{"formula": "Mo12NiSi3", "sg": "Pmmm", "xc": "r²SCAN", "formation enthalpy [eV per atom]": -0.2}